formula; system; functional; remark; sliding barrier (out of AbC AbbA stacking) [meV per unit cell]; sliding barrier per area (out of AbC AbbA stacking) [meV/Å²]; sliding barrier (out of AbC BccB stacking) [meV per unit cell]; peak interlayer shear stress (out of AbC AbbA stacking) [MPa]
a parallel bilayer of GaSe-type AlSe on ZrS2 sliding from AbC AbbA to AbC BccB stacking; sites lettered from the bottom, anions in capitals, strained to a common lattice; r²SCAN+rVV10; not checked against measurements; 18.43; 1.546; 7.51; 327